crystal  symmetry  system  functional  remark  formation energy [eV]
Y8GeAs3Te3  #166  neutral Y vacancy (6-fold site), 30-atom supercell, referenced to the pure elements  r²SCAN+SOC  doubtful: it includes the strain energy of another functional's geometry  2.69
VTiO4  #26  neutral Ti vacancy, 24-atom supercell, referenced to the pure elements  r2SCAN  -  9.92
CaPd2Sn  P63/mmc  neutral Ca vacancy, 32-atom cell, from the pure elements  PBEsol  -  3.16
Ti2Si3  #69  neutral Si vacancy (site 1 of 2), supercell of 30 atoms, under silicon-rich conditions  PET-OMAD-S (machine-learned potential)  -  1.52
Zn2SSe  #8  neutral antisite Se on the S sublattice (site 2 of 4), 32-atom supercell, referenced to the pure elements  HSE06  -  0.18
Bi2SnIn9  #123  neutral In vacancy (site 2 of 4), 24-atom supercell, referenced to the pure elements  r2SCAN  doubtful  0.11
Zr5Pb3P  P63/mcm  neutral Pb vacancy, 36-atom cell, from the pure elements  HSE06  doubtful: it includes the strain energy of another functional's geometry  3.47
SrInBi2  P4/mmm  neutral O interstitial, 32-atom cell, from the pure elements  PBEsol  -  -2.00
Nb5WCN5  Cm  neutral N vacancy (site 5 of 5), 36-atom cell, from the pure elements  r2SCAN  -  2.95
W3MoS6Te2  P-6m2  neutral Te vacancy, 36-atom cell, from the pure elements  HSE06  doubtful: it includes the strain energy of another functional's geometry  1.09
In4AgSbSe8  #160  neutral antisite Sb on the In sublattice (4-fold site), 28-atom supercell, referenced to the pure elements  r2SCAN  -  1.46
Ti5P3  #193  neutral P vacancy, supercell of 32 atoms, under phosphorus-rich conditions  r²SCAN+D3(BJ)-ATM  -  4.36
Pt2Mg  #141  neutral Pt vacancy (next to 6 Mg and 6 Pt), supercell of 24 atoms, under magnesium-rich conditions  PBEsol  -  1.23
Cs2NaInBr6  Fm-3m  neutral O interstitial, 30-atom cell, from the pure elements  r2SCAN  -  0.54
Y3PtNi8  Cm  neutral Y-on-Ni antisite (site 3 of 4), 36-atom cell, from the pure elements  r2SCAN  -  1.51
KP2BiSe6  P21  neutral Se vacancy (site 6 of 6), 40-atom cell, from the pure elements  r2SCAN  -  1.11
Ir2Nb5Ta  #115  neutral antisite Nb on the Ir sublattice, 32-atom supercell, referenced to the pure elements  SOGGA  doubtful: it includes the strain energy of another functional's geometry  1.74
Al4Ga2PdY  #123  neutral antisite Al on the Y sublattice, 32-atom supercell, referenced to the pure elements  TM  doubtful: it includes the strain energy of another functional's geometry  3.81
Pt5Se9Te  #156  neutral Se vacancy (site 6 of 9), 60-atom supercell, referenced to the pure elements  MS-B86bl  doubtful: it includes the strain energy of another functional's geometry  1.65
Au2CuTe4  #12  neutral interstitial B, 28-atom supercell, referenced to the pure elements  PBEsol  -  2.25
Al4Ni2MoTi  #25  neutral Al vacancy (next to 6 Al, 2 Mo, 2 Ni and 2 Ti), 32-atom supercell, referenced to the pure elements  PBEsol  -  1.96
Be3Sr3NaB3O9F4  #160  neutral F interstitial, 46-atom supercell, referenced to the pure elements  r2SCAN  -  -0.60
Ga3N2P  #156  neutral Ga vacancy (next to 1 N), 24-atom supercell, referenced to the pure elements  PBEsol  -  1.24
AlFe2Ge  #221  neutral antisite Al on the Fe sublattice, 32-atom supercell, referenced to the pure elements  r2SCAN  -  0.61
KB2SbO6  R-3  neutral O interstitial, 40-atom cell, from the pure elements  BLYP  doubtful: it includes the strain energy of another functional's geometry  1.99
KH  Fm-3m  neutral H interstitial, 32-atom cell, K-rich  PBEsol  -  1.68
Ga4N3P  #31  neutral N vacancy (site 2 of 2), 32-atom supercell, referenced to the pure elements  N12  doubtful: it includes the strain energy of another functional's geometry  2.38
Zr3HfCN3  #221  neutral N vacancy, 32-atom supercell, referenced to the pure elements  HSE06  doubtful: it includes the strain energy of another functional's geometry  3.50
Ba2PbB6O12  R-3  neutral Pb interstitial, 42-atom cell, from the pure elements  r2SCAN  -  2.63
SbTeCl  #156  neutral Te interstitial, 27-atom supercell, referenced to the pure elements  rVV10  doubtful  2.09
Sn4AgPd15  #123  neutral Sn vacancy (site 1 of 2), 40-atom supercell, referenced to the pure elements  r²SCAN+SOC  doubtful: it includes the strain energy of another functional's geometry  3.24
Cu4Pd5W  #123  neutral Cu vacancy (site 2 of 2), 40-atom supercell, referenced to the pure elements  PBEsol  -  1.47